Simulation summary

Task: estimate the r2SCAN result for CaCu3Ge in P4mm, #99.
Answer: heat of formation -0.21 eV atom⁻¹

Q: What does PBEsol give for Ti3MoCN3 in R3m, #160?
A: The heat of formation is -1.38 eV atom⁻¹.

Task: estimate the HSE06 result for lithium hydrogen selenide in Amm2, #38 (remark: doubtful: it includes the strain energy of another functional's geometry).
Answer: heat of formation -0.62 eV atom⁻¹

Task: estimate the r2SCAN result for LaYAgAl in P4mm, #99.
Answer: heat of formation -0.38 eV atom⁻¹

Task: estimate the MACE-MPA-0 (machine-learned potential) result for Ti3Se5S in P31m, #157 (remark: doubtful: it includes the strain energy of another functional's geometry).
Answer: heat of formation -1.15 eV atom⁻¹

Task: estimate the PBEsol result for In4NSb2As in Pmm2.
Answer: heat of formation 0.09 eV atom⁻¹

Task: estimate the LDA result for Ru4Zn3NiP4 in P-43m (remark: doubtful: it includes the strain energy of another functional's geometry).
Answer: heat of formation -0.21 eV atom⁻¹

Task: estimate the rVV10 result for Bi3SbS4F4 in Pm, #6.
Answer: heat of formation -1.39 eV atom⁻¹

Task: estimate the AM05 result for SrPbBr3Cl in Pmm2, #25.
Answer: heat of formation -1.60 eV atom⁻¹

Task: estimate the LDA result for GeSnS2 in C2/m.
Answer: heat of formation -0.40 eV atom⁻¹

Q: What does LDA give for Ag2CuSbSe4 in I-4, #82?
A: The heat of formation is -0.07 eV atom⁻¹.

Task: estimate the OFR2 result for LuIr3B2 in P6/mmm, #191.
Answer: heat of formation -0.68 eV atom⁻¹

Task: estimate the HSE06 result for Au5Ag in P-6m2, #187.
Answer: heat of formation 0.00 eV atom⁻¹

Task: estimate the r2SCAN result for LiSrAs in P4/nmm, #129.
Answer: heat of formation -1.22 eV atom⁻¹

Q: What does HSE06 give for Sr8Pt2PdAu in P-1, #2?
A: The heat of formation is -0.56 eV atom⁻¹.

Task: estimate the HSE06 result for MgAgP in P4/nmm, #129 (remark: doubtful: it includes the strain energy of another functional's geometry).
Answer: heat of formation -0.33 eV atom⁻¹